Calculated properties

With r2SCAN meta-GGA, we obtain for As_i in rhombohedral LAO a distance from the As atom to its nearest neighbour, O (charge +3) of 1.84 Å, a distance from the As atom to its nearest neighbour, O (charge +1) of 2.04 Å and a distance from the As atom to its nearest neighbour, O (charge -1) of 1.82 Å.